Calculated properties

amorphous SiO2 with 4.1 OH per nm², reaction O-H* + O-Sn(iPr)(NMe2)2* → (O)2Sn(iPr)(NMe2)* + HNMe2 (later ligand exchange; following O-H* + Sn(iPr)(NMe2)3 → O-Sn(iPr)(NMe2)2* + HNMe2; the grafted Sn is bonded to one O of the surface), 1.45 nm² cell / r2SCAN+rVV10 (remark: one patch of a glass that a learned potential made) / ZPE correction to the activation barrier 0.04 eV
β-Si3N4(0001) slab capped with 6.0 OH/nm² and 6.0 NH/nm², etch step (*N)2SiF2 + HF(g) + H2O(g) → (*N)SiF3 + *NH + H2O(g) (HF breaking the Si-N back bond, with H2O as the proton's relay; once the site has reacted with 1 HF; the site also has a dative bond to *NH2), computational cell spanning 1.50 nm² in the surface plane / r2SCAN+rVV10 (remark: the saddle may be that of another motion; the surface is metastable, as it has a lower form) / ΔE_ZPE, adsorbed reactant to TS -0.01 eV / ΔE_ZPE of the transition state vs. separated reactants 0.18 eV